- regular Hf-O bond near the interface of orthorhombic HfO$_{2}$(100) on amorphous SiO$_{2}$, 0.6 Å into the orthorhombic HfO2 from interface 1, total charge 0, reaction: Hf-O + H2 → Hf-H + H-O: RPBE + transition-state theory with a kT/h prefactor (remark: one path at one site in one model; not checked against measurements) log10 of the forward rate constant (s⁻¹) from the ZPE-corrected barrier at 125 °C -10.1, log10 of the forward rate constant (s⁻¹) from the ZPE-corrected barrier at 400 °C -0.5, log10 of the backward rate constant in s⁻¹, including ZPE correction, at 125 °C 4.0, log10 of the backward rate constant in s⁻¹, including ZPE correction, at 400 °C 7.9